First-principles data

GGA-PBEsol run on triclinic RhCo5Ni4 [P1, No. 1], Pd on the Ni site (Pd_Ni) (site 2 of 4), 1 in 12 finished: substitution energy = 0.31 eV
GGA-PBEsol run on rhombohedral KLaS2 (potassium lanthanum sulfide) [R-3m, No. 166], Bi on the La site (Bi_La), 1 in 7 finished: substitution energy = 4.36 eV
r²SCAN run on 4Hb-tantalum disulfide [P63/mmc, No. 194], Nb on the Ta site (Nb_Ta) (site 1 of 2), 1 in 12 (remark: doubtful: it includes the strain energy of another functional's geometry) finished: substitution energy = 0.00 eV
HSE run on Be3ZnTe4 [P-43m], Au substituting for Be, 1 in 12 (remark: doubtful: it includes the strain energy of another functional's geometry) finished: substitution energy = 1.59 eV
MACE-MPA-0+D3(BJ) (machine-learned potential) run on Zn2GaNO2 [Cmc21], Pb substituting for Ga, 1 in 6 finished: substitution energy = 3.23 eV
HSE run on tetragonal WFeCo2 [P4/mmm, No. 123], Zn on the Fe site (Zn_Fe), 1 in 8 finished: substitution energy = -0.32 eV
HSE run on Ti4SnC2Se [P-6m2], Mo substituting for Ti (site 1 of 2), 1 in 16 (remark: doubtful: it includes the strain energy of another functional's geometry) finished: substitution energy = 1.95 eV
HSE06+D3(BJ) run on monoclinic TiHf2TaSe8 [P2/m, No. 10], Cl on the Se site (Cl_Se) (site 2 of 4), 1 in 16 (remark: doubtful: it includes the strain energy of another functional's geometry) finished: substitution energy = -0.58 eV
r2SCAN+SOC run on Al4Hf2ZrC6 [R3m], Pb substituting for Al (site 3 of 4), 1 in 16 (remark: doubtful: it includes the strain energy of another functional's geometry) finished: substitution energy = 3.90 eV
PET-OMat-S (machine-learned potential) run on monoclinic Pb2As3O6Br [P21/m, No. 11], Si on the As site (Si_As) (site 1 of 3), 1 in 12 finished: substitution energy = -1.79 eV
mBEEF run on tetragonal TaNbIn [I4mm, No. 107], Sn on the In site (Sn_In), 1 in 9 (remark: doubtful: it includes the strain energy of another functional's geometry) finished: substitution energy = -0.58 eV
AM05 run on tetragonal Zn3Al [I4/mmm, No. 139], Ge on the Al site (Ge_Al), 1 in 8 (remark: doubtful: it includes the strain energy of another functional's geometry) finished: substitution energy = 0.29 eV
HSE run on tetragonal Sc3AuIn2 [P4/mmm, No. 123], Zn on the In site (Zn_In), 1 in 8 (remark: doubtful: it includes the strain energy of another functional's geometry) finished: substitution energy = 0.17 eV
r²SCAN run on tetragonal Ti2PtNiGe2 [P-4m2, No. 115], Bi on the Ge site (Bi_Ge), 1 in 8 finished: substitution energy = 1.78 eV
r2SCAN+SOC run on tetragonal ZrMoAl6 [P4/mmm, No. 123], Y on the Zr site (Y_Zr), 1 in 4 finished: substitution energy = 1.13 eV
PBEsol+D3 run on monoclinic BaI2O6 [C2/c, No. 15], K on the Ba site (K_Ba), 1 in 4 (remark: doubtful: it includes the strain energy of another functional's geometry) finished: substitution energy = 5.05 eV
r²SCAN run on monoclinic Mg3Se2Te [Cc, No. 9], Sb on the Te site (Sb_Te), 1 in 8 finished: substitution energy = 2.52 eV
r2SCAN+SOC run on In6GaAs7 [I-4m2], Hg substituting for In (site 1 of 3), 1 in 12 (remark: doubtful: it includes the strain energy of another functional's geometry) finished: substitution energy = 1.44 eV
MS1 run on tetragonal MgLa2Al7 [P-4m2, No. 115], Pb on the Al site (Pb_Al) (site 2 of 5), 1 in 28 (remark: doubtful: it includes the strain energy of another functional's geometry) finished: substitution energy = 0.79 eV
rev-vdW-DF2 run on monoclinic WSnS2Te2 [Cm, No. 8], As on the Te site (As_Te) (9-fold site), 1 in 12 (remark: doubtful: it includes the strain energy of another functional's geometry) finished: substitution energy = 0.27 eV
r²SCAN run on Sr2As [I4/mmm], Bi substituting for As, 1 in 10 finished: substitution energy = 0.51 eV
HSE run on tetragonal Sc2Zr2BiAs [I4mm, No. 107], P on the Bi site (P_Bi), 1 in 5 finished: substitution energy = -1.69 eV
BEEF-vdW run on orthorhombic BaMg2S3 [Immm, No. 71], Se on the S site (Se_S) (6-fold site), 1 in 27 (remark: doubtful: it includes the strain energy of another functional's geometry) finished: substitution energy = 0.43 eV
HSE run on tetragonal Sn8GeSi7 [P-4, No. 81], As on the Sn site (As_Sn) (site 2 of 4), 1 in 16 (remark: doubtful) finished: substitution energy = 0.37 eV
GGA-PBEsol run on orthorhombic NbIr [Pmma, No. 51], vanadium on the Nb site (site 2 of 2), 1 in 12 finished: substitution energy = 0.23 eV
SevenNet-l3i5 (machine-learned potential) run on MgCdZn2O4 [Cmmm], N substituting for O (next to 2 Cd, 2 Mg and 2 Zn), 1 in 16 finished: substitution energy = 4.35 eV
r2SCAN+D3(BJ) run on monoclinic BaNbP2O8 [C2/m, No. 12], Cl on the O site (Cl_O) (site 2 of 3), 1 in 24 finished: substitution energy = 3.81 eV
HSE run on monoclinic Zr2CoGa [P21/m, No. 11], Mo on the Zr site (Mo_Zr) (16-fold site), 1 in 16 (remark: doubtful: it includes the strain energy of another functional's geometry) finished: substitution energy = 1.38 eV
PET-OMAD-S (machine-learned potential) run on rhombohedral Ti3Mo3Al2 [R32, No. 155], W on the Mo site (W_Mo), 1 in 12 finished: substitution energy = 0.33 eV
PET-MAD-S 1.6 (machine-learned potential) run on monoclinic Pb2SeTe [P2/m, No. 10], I on the Se site (I_Se) (site 2 of 2), 1 in 6 finished: substitution energy = 0.28 eV
HSE run on Nb2O5 [P-1], Al substituting for Nb, 1 in 8 (remark: doubtful: it includes the strain energy of another functional's geometry) finished: substitution energy = 4.61 eV
r²SCAN run on orthorhombic Si5C7 [Pmm2, No. 25], Bi on the Si site (Bi_Si) (site 4 of 5), 1 in 20 finished: substitution energy = 7.18 eV